crystal	space group	method	remark	magnetization M [μ_B/atom]
Li₆O₅	#164	r2SCAN meta-GGA	-	0.0
HoWSiB2	P21/m	r2SCAN meta-GGA	4f moments left out	0.0
Ga₂Ti	#141	r2SCAN meta-GGA	-	0.0
Bi₇K₃Se₁₂	#147	r²SCAN+rVV10	-	0.0
Se₆Tc₃Tl₂	#15	r2SCAN meta-GGA	-	0.0
KSnCl₃ (potassium trichlorostannate)	#36	r2SCAN meta-GGA	-	0.0
GaHf₅Sn₃	#193	r2SCAN meta-GGA	-	0.0
LaLiTe₂	#141	r²SCAN+rVV10	-	0.0
SrCaSeCl2	P3m1	r²SCAN+rVV10	-	0.0
ReSiZr	#189	r2SCAN meta-GGA	-	0.0
Er₂Pt	#225	r2SCAN meta-GGA	4f moments left out	0.0
N₂NbZr	#166	r2SCAN meta-GGA	-	0.0
langbeinite-type Cs₂Mg₂Mo₃O₁₂	-	r²SCAN+rVV10	-	0.0
C₂LaRu₂	#70	r2SCAN meta-GGA	-	0.0
half-Heusler LiCdAs	F-43m	r²SCAN+rVV10	-	0.0
HfP₂ (hafnium diphosphide)	#62	r2SCAN meta-GGA	-	0.0
Na2SnP2	Pnma	r²SCAN+rVV10	-	0.0
beta-dimolybdenum nitride	-	r2SCAN meta-GGA	-	0.0
tetragonal lanthanum dicarbide	#139	r²SCAN+rVV10	-	0.0
Ca₃CdNi₈	#166	r2SCAN meta-GGA	the magnetic order is undecided	0.2
BiO₂Tl	#13	r2SCAN meta-GGA	-	0.0
AcGaIrSn₂	#63	r2SCAN meta-GGA	-	0.0
Bi₂KO₆Rb	#146	r2SCAN meta-GGA	-	0.0
BiTl	#221	HSE06 hybrid DFT	-	0.0